Computed values

HSE06@PBE predicts that AgAsNF in R3m, rhombohedral (on the lattice of NaAsNF) has a computed minimum direct band gap of 2.291 eV.
HSE06@PBE gives PbB2GeO6 in R-3, rhombohedral (+1.5% biaxial strain in the (0001) plane) a computed minimum direct band gap of 5.570 eV.
GGA-PBE predicts that Sn2GeSiO8 in Cmm2 (+2% biaxial strain in the (001) plane) has a computed minimum direct band gap of 1.026 eV.
HSE predicts that BaAlSiH in P3m1, trigonal (-2.4% biaxial strain in the (0001) plane, other dimensions held) has a computed minimum direct band gap of 1.930 eV.
GW (G₀W₀@PBE) predicts that AlBN2 in P3m1, trigonal has a computed minimum direct band gap of 6.330 eV.
HSE06@PBE predicts that MgZn2Te3 in Pmm2 has a computed minimum direct band gap of 2.153 eV.
GGA-PBEsol predicts that PbFe2ZrO6 in R3, rhombohedral (+2% uniaxial strain along [0001]) has a computed minimum direct band gap of 0.908 eV.
Experimentally, Nb2O5 (orthorhombic, Pbam) has a band gap of 3.5 eV. HSE06@PBE predicts that Nb2O5 in Pmmn, orthorhombic has a computed minimum direct band gap of 4.791 eV.
rev-vdW-DF2 predicts that Ti3GeO8 in P2/m, monoclinic has a computed minimum direct band gap of 1.543 eV.
GGA-PBE gives ordered Ga0.5Al0.5Sb in R3m, rhombohedral (-2% biaxial strain in the (0001) plane) a computed minimum direct band gap of 0.662 eV.
In experiments on unstrained ZnSe0.5Te0.5 (alloy, F-43m), the band gap is 2.3 eV. HSE06@PBE predicts that Zn2SeTe in R3m (+1% uniaxial strain along [0001]) has a computed minimum direct band gap of 1.330 eV.
LDA (VWN) gives ordered MoS1.25Se0.75 in Pm, monoclinic a computed minimum direct band gap of 1.171 eV.
HSE gives pyrite FeS2 in Pa-3 a computed minimum direct band gap of 2.369 eV.
PBEsol+D3(BJ) gives KMgSb in P4/nmm, tetragonal a computed minimum direct band gap of 1.405 eV.
HSE gives an atomically thin sheet of SnZnSSe (on the lattice of SnCdSSe) a computed minimum direct band gap of 1.051 eV.
In experiments on AlN (P63mc), the band gap is 6.28 eV (wurtzite, 300 K). GGA-PBE predicts that AlN has a computed minimum direct band gap of 4.255 eV.
DFT-LDA gives ZnSnO2 in P4mm, tetragonal a computed minimum direct band gap of 1.782 eV.
PBE+D3(BJ) predicts that CaSe2 in I4/mmm, tetragonal (+2% uniaxial strain along [001]) (remark: doubtful: the gap is so narrow that the bands may be crossed or inverted) has a computed minimum direct band gap of 0.416 eV.
DFT-LDA predicts that SnHfO3 in R-3 (-1.5% biaxial strain in the (0001) plane) has a computed minimum direct band gap of 2.807 eV.
HSE gives Sc2InAlO6 in R3, rhombohedral (-1% biaxial strain in the (0001) plane) a computed minimum direct band gap of 5.779 eV.
HSE06@PBE predicts that Hf2SnSiO8 in I-4m2, tetragonal (+3% biaxial strain in the (001) plane, other dimensions held) has a computed minimum direct band gap of 4.784 eV.
HSE06@PBE gives RbSO2F in P21/m, monoclinic a computed minimum direct band gap of 5.734 eV.
GGA-PBE predicts that PbZrO3 in Pnma, orthorhombic has a computed minimum direct band gap of 2.705 eV.
r2SCAN+rVV10 predicts that KZnSb in P63mc, hexagonal has a computed minimum direct band gap of 0.621 eV.